1. adsorbate-free α-Al$_{2}$O$_{3}$(1$\bar{1}$02), ordered monolayer of the thiol C8H18S (R-SH → RS* + H*, R = octyl, H* on a surface anion), 2.74 molecules per nm², 2 per cell: r²SCAN+rVV10 on rev-vdW-DF2 geometries (remark: not checked against measurements) reaction energy per molecule (from the uncoated surface and the gas, negative if favourable) -2.04 eV